1. InGaZnO4 with an amorphous structure, Ga atom (bonded to 4 O; 3.99 Å from the defect) at interstitial H (charge -1; as H on metal; nearest metals Ga at 1.8 Å, In at 2.0 Å, Zn at 2.3 Å, Ga at 2.9 Å and In at 3.2 Å): DFT-r2SCAN (remark: such values missed their lab check; a learned potential made the glass; usually not the lowest form at this charge; includes a lasting rearrangement of the glass) quadrupole coupling C_Q of ⁷¹Ga -13.7 MHz, field-gradient asymmetry η 0.74
2. amorphous indium-gallium oxide (1:1 In:Ga), Ga atom (bonded to 4 O at 1.81 to 1.93 Å), defect-free, quenched sample 3: DFT-r2SCAN (remark: such values missed their lab check; a learned potential made the glass) quadrupole coupling C_Q of ⁷¹Ga -18.2 MHz, field-gradient asymmetry η 0.66
3. amorphous In-Ga oxide (In:Ga = 2:1), Ga atom (bonded to 4 O; 2.72 Å from the defect) at an O vacancy holding one H (charge +1; as H on metal; the missing O was bonded to 2 In and 1 Ga; nearest metals In at 2.0 Å, In at 2.1 Å, Ga at 2.8 Å, In at 3.1 Å and Ga at 3.2 Å): LAK on r2SCAN geometries (remark: such values missed their lab check; a learned potential made the glass; includes a lasting rearrangement of the glass) quadrupole coupling C_Q of ⁷¹Ga -20.2 MHz
4. amorphous indium gallium zinc oxide with an atomic ratio of In:Ga:Zn = 2:1:2, Ga atom (bonded to 4 O; 3.70 Å from the defect) at interstitial H (charge -1; as H on metal; nearest metals Zn at 1.7 Å, In at 1.8 Å, In at 2.4 Å, In at 3.1 Å and Zn at 3.6 Å): LAK on r2SCAN geometries (remark: such values missed their lab check; a learned potential made the glass; usually not the lowest form at this charge) quadrupole coupling C_Q of ⁷¹Ga -13.0 MHz
5. amorphous indium gallium zinc oxide with an atomic ratio of In:Ga:Zn = 1:2:1, Ga atom (bonded to 5 O; to 4 O without the defect; 3.77 Å from the defect) at interstitial H (charge -1; as H on metal; nearest metals Ga at 1.6 Å, Zn at 2.1 Å, Ga at 2.7 Å, Ga at 3.1 Å and Ga at 3.2 Å): LAK on r2SCAN geometries (remark: such values missed their lab check; a learned potential made the glass; usually not the lowest form at this charge; includes a lasting rearrangement of the glass) quadrupole coupling C_Q of ⁷¹Ga 14.3 MHz
6. amorphous In-Ga-Zn oxide (In:Ga:Zn = 2:2:1), Ga atom (bonded to 4 O; 3.89 Å from the defect) at interstitial H (charge -1; as a hydroxyl; nearest metals Zn at 2.4 Å, Zn at 2.5 Å, In at 2.8 Å, In at 2.9 Å and In at 2.9 Å): LAK on r2SCAN geometries (remark: such values missed their lab check; a learned potential made the glass; metals trap two of the electrons, and in HSE06 such forms are almost never as stable as charge +1; includes a lasting rearrangement of the glass) quadrupole coupling C_Q of ⁷¹Ga 22.5 MHz
7. amorphous In-Ga oxide (In:Ga = 3:1), Ga atom (bonded to 4 O at 1.83 to 1.90 Å), defect-free, quenched sample 1: HSE06 on r2SCAN geometries (remark: such values missed their lab check; a learned potential made the glass) quadrupole coupling C_Q of ⁷¹Ga 36.3 MHz
8. amorphous indium gallium zinc oxide with an atomic ratio of In:Ga:Zn = 2:1:1, Ga atom (bonded to 5 O at 1.88 to 2.01 Å), defect-free, quenched sample 7: r2SCAN with semicore states (remark: such values missed their lab check; a learned potential made the glass; the sign means little, as η is near 1) quadrupole coupling C_Q of ⁷¹Ga -9.7 MHz
9. amorphous Ga-Zn oxide (Ga:Zn = 5:1), Ga atom (bonded to 5 O; 2.79 Å from the defect) at interstitial H (charge +1; as a hydroxyl; nearest metals Ga at 2.4 Å, Ga at 2.6 Å, Ga at 2.6 Å, Ga at 2.8 Å and Ga at 3.4 Å): LAK on r2SCAN geometries (remark: such values missed their lab check; a learned potential made the glass; includes a lasting rearrangement of the glass) quadrupole coupling C_Q of ⁷¹Ga 17.3 MHz
10. amorphous indium gallium zinc oxide with an atomic ratio of In:Ga:Zn = 10:1:1, Ga atom (bonded to 4 O at 1.81 to 1.88 Å), defect-free, quenched sample 4: LAK on r2SCAN geometries (remark: such values missed their lab check; a learned potential made the glass) quadrupole coupling C_Q of ⁷¹Ga 14.3 MHz
11. Ga2O3 with an amorphous structure, Ga atom (bonded to 5 O; 3.44 Å from the defect) at interstitial H (charge -1; as H on metal; nearest metals Ga at 1.5 Å, Ga at 1.9 Å, Ga at 2.9 Å, Ga at 3.2 Å and Ga at 3.3 Å): DFT-r2SCAN (remark: such values missed their lab check; a learned potential made the glass; usually not the lowest form at this charge) quadrupole coupling C_Q of ⁷¹Ga 10.7 MHz, field-gradient asymmetry η 0.74
12. amorphous indium gallium zinc oxide with an atomic ratio of In:Ga:Zn = 3:1:2, Ga atom (bonded to 5 O at 1.90 to 2.16 Å), defect-free, quenched sample 2: DFT-r2SCAN (remark: such values missed their lab check; a learned potential made the glass) quadrupole coupling C_Q of ⁷¹Ga -13.5 MHz, field-gradient asymmetry η 0.76
13. amorphous indium gallium zinc oxide with an atomic ratio of In:Ga:Zn = 1:1:4, Ga atom (bonded to 4 O; 3.13 Å from the defect) at an O vacancy holding one H (charge -1; as H on metal; the missing O was bonded to 1 In, 1 Ga and 2 Zn; nearest metals Zn at 1.6 Å, In at 1.6 Å, Zn at 2.1 Å, Zn at 2.4 Å and Ga at 2.9 Å): LAK on r2SCAN geometries (remark: such values missed their lab check; a learned potential made the glass; it may ionize in a larger cell; metals trap two of the electrons, and in HSE06 such forms are almost never as stable as charge +1) quadrupole coupling C_Q of ⁷¹Ga 7.8 MHz
14. amorphous indium-gallium oxide (1:2 In:Ga), Ga atom (bonded to 5 O; 3.46 Å from the defect) at an O vacancy holding one H (charge +1; as H on metal; the missing O was bonded to 1 In and 3 Ga; nearest metals Ga at 2.1 Å, Ga at 2.1 Å, In at 2.2 Å, Ga at 2.4 Å and Ga at 3.2 Å): HSE06 on r2SCAN geometries (remark: such values missed their lab check; a learned potential made the glass) quadrupole coupling C_Q of ⁷¹Ga -20.7 MHz
15. amorphous indium gallium zinc oxide with an atomic ratio of In:Ga:Zn = 1:1:2, Ga atom (bonded to 5 O; to 4 O without the defect; 3.80 Å from the defect) at an O vacancy (charge 0; the missing O was bonded to 2 Ga and 1 Zn; nearest metals Ga at 1.5 Å, Ga at 1.8 Å, Ga at 3.2 Å, Zn at 3.3 Å and Zn at 3.4 Å): LAK on r2SCAN geometries (remark: such values missed their lab check; a learned potential made the glass; includes a lasting rearrangement of the glass) quadrupole coupling C_Q of ⁷¹Ga 13.0 MHz
16. amorphous indium gallium zinc oxide with an atomic ratio of In:Ga:Zn = 1:3:6, Ga atom (bonded to 5 O at 1.88 to 2.05 Å), defect-free, quenched sample 2: DFT-r2SCAN (remark: such values missed their lab check; a learned potential made the glass) quadrupole coupling C_Q of ⁷¹Ga 17.5 MHz, field-gradient asymmetry η 0.44
17. amorphous indium gallium zinc oxide with an atomic ratio of In:Ga:Zn = 1:3:2, Ga atom (bonded to 4 O at 1.84 to 1.95 Å), defect-free, quenched sample 3: DFT-r2SCAN (remark: such values missed their lab check; a learned potential made the glass) quadrupole coupling C_Q of ⁷¹Ga 18.6 MHz, field-gradient asymmetry η 0.23
18. amorphous indium gallium zinc oxide with an atomic ratio of In:Ga:Zn = 2:3:1, Ga atom (bonded to 4 O at 1.82 to 1.88 Å), defect-free, quenched sample 2: DFT-r2SCAN (remark: such values missed their lab check; a learned potential made the glass) quadrupole coupling C_Q of ⁷¹Ga 15.6 MHz, field-gradient asymmetry η 0.40
19. amorphous Ga-Zn oxide (Ga:Zn = 1:1), Ga atom (bonded to 4 O; 3.84 Å from the defect) at an O vacancy holding one H (charge +1; as H on metal; the missing O was bonded to 3 Ga; nearest metals Ga at 1.7 Å, Ga at 2.0 Å, Ga at 2.7 Å, Zn at 3.2 Å and Zn at 3.2 Å): LAK on r2SCAN geometries (remark: such values missed their lab check; a learned potential made the glass) quadrupole coupling C_Q of ⁷¹Ga 18.8 MHz
20. amorphous gallium-zinc oxide (1:2 Ga:Zn), Ga atom (neighbours O at 1.92, 1.93, 1.96 and 1.99 Å; H at 1.62 Å; nearest metal Zn at 2.97 Å; 1.62 Å from the defect) at an O vacancy holding two H (charge 0; as two H on metals; the missing O was bonded to 1 Ga and 3 Zn; nearest metals Zn at 1.6 Å, Ga at 1.9 Å, Zn at 1.9 Å, Zn at 3.0 Å and Zn at 3.2 Å): LAK on r2SCAN geometries (remark: such values missed their lab check; a learned potential made the glass; the sign means little, as η is near 1) quadrupole coupling C_Q of ⁷¹Ga 16.6 MHz, field-gradient asymmetry η 0.95